According to r2SCAN, a platinum dopant on a vanadium site in hexagonal V2AlC in P6_3/mmc has a local magnetic moment on Pt of 0 Bohr magnetons, an Ω_rel of 4.3 Å^3, a nearest Pt–C separation of 2.29 Å, a nearest Pt–Al separation of 2.50 Å and a nearest Pt–V separation of 2.91 Å.